Computed values

When a tellurium dopant on a chlorine site (site 4 of 4) in Li3CuCl4 (R3m) (substituted fraction x = 1/16) is calculated with RS-DDH, the theoretical energy of the lowest unoccupied state relative to the highest occupied state is 0.000 eV, the net magnetic moment of the simulation cell (spin only) is 1 μ_B and the highest spin moment of any atom is 0.514 μ_B.
When a cadmium dopant on an indium site (next to 3 P and 1 Sb) in In3Al3P5Sb (Pm) (substituted fraction x = 1/6) is calculated with HSE, the theoretical energy of the lowest unoccupied state relative to the highest occupied state is 0.000 eV.
We ran LDA on Bi substituting for Te in PtPdTe2Se2 (P21/c) (1 in 8) and found that its theoretical energy of the lowest unoccupied state relative to the highest occupied state is 0.000 eV.
When a neutral calcium vacancy in CaCrF6 (R-3) (supercell of 32 atoms) is calculated with LC-ωPBE, the theoretical energy of the lowest unoccupied state relative to the highest occupied state is 0.821 eV, the net magnetic moment of the simulation cell (spin only) is 6 μ_B and the highest spin moment of any atom is 1.717 μ_B.
We ran GGA-PBEsol on a neutral tellurium self-interstitial in TiTe (I4_1md) (supercell of 36 atoms) and found that its theoretical energy of the lowest unoccupied state relative to the highest occupied state is 0.000 eV.
We ran rVV10 on an arsenic dopant on a selenium site (site 3 of 5) in Hf2Zr3Se10 (P-1) (substituted fraction x = 1/20) and found that its theoretical energy of the lowest unoccupied state relative to the highest occupied state is 0.000 eV.
We ran LDA on S substituting for Te in CdHg3Se3Te (R3m) (1 in 4) and found that its theoretical energy of the lowest unoccupied state relative to the highest occupied state is 0.000 eV.
We ran rSCAN on Nb2AsP (C2) and found that its theoretical energy of the lowest unoccupied state relative to the highest occupied state is 0.000 eV.
We ran CAM-B3LYP on an iridium dopant on a strontium site in Sr2SnO4 (P4_2/ncm) (substituted fraction x = 1/8) and found that its theoretical energy of the lowest unoccupied state relative to the highest occupied state is 4.968 eV, its net magnetic moment of the simulation cell (spin only) is 1 μ_B and its highest spin moment of any atom is 0.705 μ_B.
We ran WC on a neutral indium vacancy (site 2 of 3) in In3Ga4AlAs8 (Amm2) (supercell of 32 atoms) and found that its theoretical energy of the lowest unoccupied state relative to the highest occupied state is 0.000 eV.
We ran r²SCAN on a neutral tin vacancy (site 1 of 2) in CsKCdSn (Amm2) (supercell of 32 atoms) and found that its theoretical energy of the lowest unoccupied state relative to the highest occupied state is 0.000 eV.
When a neutral arsenic vacancy (site 2 of 2) in In3PAsSb (Pm) (supercell of 24 atoms) is calculated with OFR2, the theoretical energy of the lowest unoccupied state relative to the highest occupied state is 0.000 eV.
When Cd6HgSeTe6 (R3m) is calculated with GGA-PBEsol, the theoretical energy of the lowest unoccupied state relative to the highest occupied state is 0.096 eV.
We ran HSE on V substituting for Hf (site 2 of 2) in Hf3Pd4Bi2Sb2 (Fmm2) (1 in 9) (remark: doubtful: the moment doesn't fit the electron count, so bands are partly filled on this k-mesh) and found that its theoretical energy of the lowest unoccupied state relative to the highest occupied state is 0.000 eV, its net magnetic moment of the simulation cell (spin only) is 1.5 μ_B and its highest spin moment of any atom is 2.378 μ_B.
We ran GGA-PBEsol on Cu2In2S3Te (C2) and found that its theoretical energy of the lowest unoccupied state relative to the highest occupied state is 0.044 eV.
When a sulfur dopant on a phosphorus site (site 4 of 4) in B3P2Sb (P3m1) (substituted fraction x = 1/16) is calculated with r2SCAN+rVV10, the theoretical energy of the lowest unoccupied state relative to the highest occupied state is 0.000 eV.
We ran GW (G0W0 from r2SCAN) on a phosphorus dopant on an oxygen site (3-fold site) in tilasite (CaMgAsO4F) (with 6.25% phosphorus) and found that its theoretical energy of the lowest unoccupied state relative to the highest occupied state is 3.069 eV.
We ran TPSS on a neutral arsenic antisite on the gallium site (site 2 of 3) in In3Ga3P5As (Pm) (supercell of 24 atoms) and found that its theoretical energy of the lowest unoccupied state relative to the highest occupied state is 0.000 eV.
We ran HSE on Cd substituting for Zn in Cu2ZnGeTe4 (I-4) (1 in 4) and found that its theoretical energy of the lowest unoccupied state relative to the highest occupied state is 0.693 eV.
When a neutral oxygen self-interstitial in NaBa4CuC2O10 (I-42m) (supercell of 36 atoms) is calculated with GGA-PBEsol, the theoretical energy of the lowest unoccupied state relative to the highest occupied state is 1.163 eV.
When a bismuth dopant on a tungsten site (site 1 of 3) in WSe2 (P-6m2) (substituted fraction x = 1/12) is calculated with HSE, the theoretical energy of the lowest unoccupied state relative to the highest occupied state is 0.000 eV.
We ran HSE on Ir substituting for Pb in tetragonal PbTiO3 (P4mm) (1 in 8) and found that its theoretical energy of the lowest unoccupied state relative to the highest occupied state is 1.738 eV, its net magnetic moment of the simulation cell (spin only) is 1 μ_B and its highest spin moment of any atom is 0.809 μ_B.
We ran HSE on a neutral chlorine self-interstitial in CsCdVCl6 (P312) (supercell of 27 atoms) and found that its theoretical energy of the lowest unoccupied state relative to the highest occupied state is 1.683 eV, its net magnetic moment of the simulation cell (spin only) is 5 μ_B and its highest spin moment of any atom is 1.813 μ_B.
When an yttrium dopant on a barium site in BaLaF5 (C2/c) (substituted fraction x = 1/6) is calculated with r²SCAN, the theoretical energy of the lowest unoccupied state relative to the highest occupied state is 0.076 eV.
We ran HSE on a scandium dopant on a tungsten site (site 3 of 3) in W3MoS2Te6 (Pmm2) (substituted fraction x = 1/6) and found that its theoretical energy of the lowest unoccupied state relative to the highest occupied state is 0.000 eV.
When a tungsten dopant on a titanium site in antiferrodistortive SrTiO3 (substituted fraction x = 1/8) is calculated with GGA-PBEsol, the theoretical energy of the lowest unoccupied state relative to the highest occupied state is 0.000 eV.
When Tl substituting for In in chalcopyrite AgInSe2 (I-42d) (1 in 8) is calculated with TM, the theoretical energy of the lowest unoccupied state relative to the highest occupied state is 0.063 eV.
We ran GGA-PBEsol on B substituting for Si in Ge5Si (P2/m) (1 in 8) and found that its theoretical energy of the lowest unoccupied state relative to the highest occupied state is 0.000 eV.
When a neutral Hg-on-Te antisite (site 3 of 5) in Hg2Zn3Te5 (Cm) (30-atom cell) is calculated with GGA-PBEsol (remark: doubtful: it relaxed to a cell whose proportions differ from the given one's by over 8%), the theoretical energy of the lowest unoccupied state relative to the highest occupied state is 0.000 eV.
We ran SCAN+rVV10 on Ge8SnSe7 (P1) (long dopant–dopant distance) and found that its theoretical energy of the lowest unoccupied state relative to the highest occupied state is 0.000 eV.
When a phosphorus dopant on a sulfur site (site 2 of 4) in HfZr3S4Se4 (P1) (substituted fraction x = 1/8) is calculated with rev-vdW-DF2, the theoretical energy of the lowest unoccupied state relative to the highest occupied state is 0.000 eV.
When a neutral antimony antisite on the gallium site (site 3 of 5) in Ga5Al3Sb8 (Cm) (supercell of 48 atoms) is calculated with LDA, the theoretical energy of the lowest unoccupied state relative to the highest occupied state is 0.000 eV.